Simulation summary

With HSE06 at r²SCAN's lattice, we obtain for silicon incorporated on the aluminum sublattice paired with hydrogen at an interstitial site in AlAs (defect charge 0, point group C3v) a H-Si bond distance at the defect in the 64-site cell with one k-point of 1.547 angstrom.
Calculations on an O atom (bonded to 1 In and 2 Ga; to 2 In and 2 Ga without the defect; 3.15 Å from the defect) at interstitial H (charge +1; as a hydroxyl; nearest metals Ga at 2.4 Å, Ga at 2.5 Å, In at 3.0 Å, Ga at 3.2 Å and Ga at 3.3 Å) in a-InGaO (In:Ga = 1:2) with r²SCAN (remark: such values missed their lab check; a learned potential made the glass; includes a lasting rearrangement of the glass) yield a ¹⁷O quadrupole coupling C_Q (eQV_zz/h) of 4.43 MHz and an EFG tensor asymmetry of 0.43.
Calculations on an F atom (bonded to Ti, and to Ru of the surface; F-Ti 1.93 Å, F-surface Ru 2.19 Å; one of 2 alike) of intact adsorbed TiF4 on bare Ru(0001) (coverage 0.99 per nm²) with PBEsol ΔSCF on r²SCAN+rVV10 geometries (remark: its lab check passed, but had no case like this) yield a F 1s BE (vs. E<sub>F</sub>, one-point calibration to experiment) of 683.76 eV.
Calculations on orthorhombic Pmc2₁ MgZnO<sub>2</sub> with In at 2.6×10²¹ cm⁻³ on 12.5% of Mg sites (ordered alloy, neutral dopants in a periodic supercell, undoped r2SCAN lattice parameters, without SOC) with r²SCAN (remark: not checked against measurements; the Fermi level is uncertain) yield an electron Fermi energy referenced to the conduction band edge of 1.401 eV.